Computed values

LaNiIn3 [I-4m2, tetragonal] by rMS-RPBEl → E_f -0.28 eV/atom
Ga3Al2AsBi4 [Imm2, orthorhombic] by LDA (remark: doubtful: it includes the strain energy of another functional's geometry) → E_f 0.03 eV/atom
MnZnSn [P4/nmm, tetragonal] by PBEsol (remark: not the ground state) → E_f 0.02 eV/atom
LaCuSnS3 [Ama2, orthorhombic] by WC (remark: doubtful: it includes the strain energy of another functional's geometry) → E_f -1.11 eV/atom